Calculated properties

Crystal & Symmetry & Case & Theory & Remark & Result \\
\hline
Ti$_{2}$NbRu$_{6}$Al$_{3}$ & #164 & Nb-site Mn (MnNb), 1 in 4 & PET-OMat-S (machine-learned potential) & - & ΔE$_{sub}$ 0.94 eV \\
HfAuCuIn & #216 & - & r2SCAN+SOC & - & average DOS within approximately ±0.2 eV of the Fermi level 0.315 states/eV per atom; mean magnitude of the group velocity on the Fermi surface 7.401 10⁵ m/s \\
Sr$_{3}$Cu$_{2}$Ge$_{3}$ & #63 & (0 0 1) face, 7.9 Å film & WC & doubtful: it includes the strain energy of another functional's geometry & E$_{surf}$ 0.98 J m⁻² \\
TaNbCo & #69 & (1 1 0) face, 6.4 Å film & SOGGA & - & average DOS within approximately ±0.2 eV of the Fermi level 1.157 states/eV per atom \\